Computed values

GGA-PBEsol gives a (100)-oriented Ag2Al6Ga surface [#12] (12.7 Å thick film) a WF of 4.05 eV.

HSE gives a (101)-oriented BaPRu surface [#129] (14.9 Å thick film) a WF of 3.20 eV.